formula; space group; theory; result
Fe2O4Si olivine; -; r2SCANh; calculated least direct gap 2.07 eV
BaMnF4; Cmc21; rVV10; formation energy -3.25 eV/atom